Simulation summary

* cubic LaHg2MoF6 [Fm-3m, cubic]: r2SCAN+U largest atomic moment 1.79 μB, magnetisation 0.00 T, lead of parallel spins over the best other order -1 meV per magnetic atom
* tetragonal Cs5GdS4 [I-4, tetragonal]: PBE net magnetic moment 0.70 μB per atom
* hexagonal Y6NiSi2 [P-62m, hexagonal]: r²SCAN volume 24.9 Å³ per atom
* monoclinic KLa2TaO6 [P21/c, monoclinic]: r²SCAN formation energy -3.29 eV per atom
* BF3 [P41212]: r2SCAN+D4 net magnetic moment 0.00 μB per atom
* triclinic Cs3IO(IO3)2 [P1, triclinic], wavelength: 1064: crystal optics for second-harmonic generation (r2SCAN+rVV10's bands, shifted to HSE06's gap) walk-off of the best phase-matched direction at 1064 nm 3.9 degrees, birefringence at 1064 nm 0.172, shortest phase-matched harmonic 398 nm
* Cu3ScS3 [P-31c]: HSE06 calculated band gap 1.95 eV [lab value: Cu3ScS3 (trigonal, P-3): band gap 1.86 eV (thermal gap from conductivity)]
* orthorhombic KVMoO6 [Pnma, orthorhombic]: G0W0@r2SCAN, before the exciton calculated band gap by G0W0, before the exciton 5.14 eV
* KSbF6 [R-3]: PBE0 calculated least direct gap 8.85 eV, density 2.42 g/cm³, energy above competing phases -258 meV/atom [lab value: KSbF6 (cubic, Ia-3): density 3.457 g/cm³]
* CoFeO(PO4) [C2/c]: r2SCAN+rVV10 net magnetic moment 0.00 μB per atom
* monoclinic Cs4CrReP4 [C2/m, monoclinic]: r2SCAN+rVV10 volume 32.4 Å³ per atom
* Rb2AgLaBr6 [Fm-3m]: HSE06 net magnetic moment 0.00 μB per atom